First-principles data

[DFT (r2SCAN)] cubic WCrMn4 (space group F-43m, No. 216), neutral tungsten antisite on the manganese site (W_Mn), 24-atom host supercell (remark: doubtful): electronic DOS in a window of about ±0.4 eV centered on the Fermi energy = 1.003 states/eV per atom, spin polarisation in the vicinity of the Fermi level = 16.20 %, total magnetic moment per cell = 20.35 μ_B, maximum spin magnetic moment on a single atom = 2.344 μ_B
[DFT (r2SCAN)] orthorhombic InPd4BiSb2 (space group Imm2, No. 44): mean atomic volume = 21 A^3/atom
[DFT (PBEsol)] monoclinic AgInSTe(010) (space group Cc, No. 9), 8.6 Å slab: ionization potential (IP) = 5.5 eV
[rMS-RPBEl] Ni2Se3S, neutral sulfur monovacancy (V_S) in a sheet, 36-atom host supercell: computed energy gap between occupied and unoccupied states = 0.000 eV
[OFR2] tetragonal LaTiSb2(101) (space group P4/nmm, No. 129), 11.9 Å slab: electronic DOS in a window of about ±0.2 eV centered on the Fermi energy = 1.011 states/eV per atom
[vdW-DF-C09] Sc4CN (space group P2/m), neutral N vacancy, 24-atom cell, from the pure elements (remark: doubtful: it includes the strain energy of another functional's geometry): defect formation energy = 5.3 eV
[DFT (r2SCAN)] orthorhombic Mn5B2Ge (space group Fmmm, No. 69), sulfur-on-boron substitution (S_B), substituted fraction x = 1/8: lattice parameter a = 8.002 Å, b-axis lattice constant = 8.150 Å, c lattice constant = 10.77 Å, mean distance between the dopant and its 9 nearest neighbours = 2.305 Å, relative change in mean atomic volume = 2.376 %
[MVS] cubic YPtAuIn (space group F-43m, No. 216): electronic DOS in a window of about ±0.4 eV centered on the Fermi energy = 0.459 states/eV per atom
[DFT (r2SCAN)] Ba3In3Ga2 (space group P63/mmc), neutral Ba vacancy (14-fold site), 32-atom cell, from the pure elements: defect formation energy = 2.2 eV
[HSEsol] rhombohedral La2MnIr3 (space group R-3m, No. 166), silver-on-iridium substitution (Ag_Ir), substituted fraction x = 1/12: electronic DOS in a window of about ±0.4 eV centered on the Fermi energy = 0.497 states/eV per atom, spin polarisation in the vicinity of the Fermi level = 0.95 %, total magnetic moment per cell = 16.6 μ_B, maximum spin magnetic moment on a single atom = 4.173 μ_B
[MACE-MPA-0 (machine-learned potential)] tetragonal TaTi5Fe2 (space group P-4m2, No. 115): bulk modulus B_0 = 129 GPa
[DFT (PBEsol)] orthorhombic Y8Bi2TeS5 (space group Immm, No. 71): electronic DOS in a window of about ±0.4 eV centered on the Fermi energy = 0.402 states/eV per atom, E_mix (ref. Y4BiTe3 and Y4BiS3, both Cmmm) = 74.82 meV per atom